First-principles data

At the r2SCAN meta-GGA level, orthorhombic PbRbIF2 in Cmcm, orthorhombic shows an enthalpy of formation of -2.24 eV atom⁻¹.
According to r2SCAN+rVV10, monoclinic C5H14N2O7Se2V in P2_1, monoclinic has an enthalpy of formation of -0.64 eV atom⁻¹.
According to r2SCAN meta-GGA, orthorhombic NpNa2CsO5 in Immm, orthorhombic has an enthalpy of formation of -2.38 eV atom⁻¹.
At the r2SCAN+rVV10 level, triclinic C10H22Cl2N2O4 in P-1, triclinic shows an enthalpy of formation of -0.43 eV atom⁻¹.
According to r2SCAN meta-GGA, Ag7Se2S2 in Cm has an enthalpy of formation of -0.09 eV atom⁻¹.
According to r2SCAN meta-GGA, orthorhombic LaPb2F11 in Ibam, orthorhombic has an enthalpy of formation of -2.75 eV atom⁻¹.
According to r2SCAN+rVV10, orthorhombic ZnAgK2Br5 in Cmc2_1, orthorhombic has an enthalpy of formation of -1.32 eV atom⁻¹.
According to r2SCAN+rVV10, triclinic C8H14N2O7 in P-1, triclinic has an enthalpy of formation of -0.60 eV atom⁻¹.
According to r2SCAN+rVV10, trigonal PuAgCaCl6 in P-31c, trigonal has an enthalpy of formation of -2.14 eV atom⁻¹.
According to r2SCAN meta-GGA, LiNdGe in P-62m has an enthalpy of formation of -0.78 eV atom⁻¹.
At the r2SCAN meta-GGA level, orthorhombic copper germanate shows an enthalpy of formation of -1.36 eV atom⁻¹.
At the r2SCAN+U+rVV10 level, tetragonal FeK3Cl5 in I422, tetragonal shows an enthalpy of formation of -1.89 eV atom⁻¹.
At the r2SCAN meta-GGA level, BaGeSi in Pmmm shows an enthalpy of formation of -0.48 eV atom⁻¹.
At the r2SCAN meta-GGA level, Ru2NbSi in P4/mmm shows an enthalpy of formation of -0.52 eV atom⁻¹.
At the r2SCAN meta-GGA level, tetragonal Zn4FeMn in P4/mmm, tetragonal shows an enthalpy of formation of -0.03 eV atom⁻¹.
According to r2SCAN meta-GGA, ThZnAsN in R-3m has an enthalpy of formation of -1.32 eV atom⁻¹.